1T-titanium diselenide (space group P-3m1, trigonal), Re on the Ti site (Re_Ti), 11.1% Re doping; HSE06; DOS within ~0.4 eV of EF: 0.142 states/eV per atom; near-EF spin polarization: -27.30 %
Hf3TiN4 (space group P4/mmm), C substituting for N (next to 2 Hf and 4 Ti), 1 in 16; r2SCAN; DOS within ~0.4 eV of EF: 0.327 states/eV per atom
dinickel boride (space group Fm-3m, cubic), neutral Ni vacancy defect (Vac_Ni), 24-atom simulation cell; LDA; DOS within ~0.4 eV of EF: 0.343 states/eV per atom
Zr3Ti3GeSi2 (space group P31m, trigonal); PBEsol; DOS within ~0.4 eV of EF: 0.777 states/eV per atom
WAl4 (space group P1, triclinic), Pb on the W site (Pb_W) (11-fold site), 1/6 substitution; HSE06; DOS within ~0.4 eV of EF: 0.225 states/eV per atom
MgSc4PtCu2 (space group R-3m, rhombohedral), neutral Sc vacancy defect (Vac_Sc) (8-fold site), 32-atom simulation cell; optB88-vdW; DOS within ~0.4 eV of EF: 0.838 states/eV per atom
YCo2Si2 (space group I4/mmm, tetragonal); LDA; DOS within ~0.4 eV of EF: 0.644 states/eV per atom
Sr4Ir2Cd3In (space group Cm, monoclinic); optB88-vdW; DOS within ~0.4 eV of EF: 0.580 states/eV per atom
SrMgNiGa (space group R3m, rhombohedral); r2SCAN; DOS within ~0.4 eV of EF: 0.580 states/eV per atom
EuFe2Si2 (space group I4/mmm, tetragonal), Hf on the Eu site (Hf_Eu), 1/5 substitution; HSE06; DOS within ~0.4 eV of EF: 0.400 states/eV per atom; near-EF spin polarization: 14.57 %; total magnetization of the cell: 35.46 μB; largest on-site spin moment: 6.396 μB
Mg2VO4 (space group Fd-3m), Nb substituting for Mg, 1 in 8; HSE06; DOS within ~0.4 eV of EF: 0.083 states/eV per atom; near-EF spin polarization: 100 %; total magnetization of the cell: 7 μB; largest on-site spin moment: 1.562 μB
TaPd2 (space group Immm), Al substituting for Pd, 1 in 18; r2SCAN; DOS within ~0.4 eV of EF: 0.527 states/eV per atom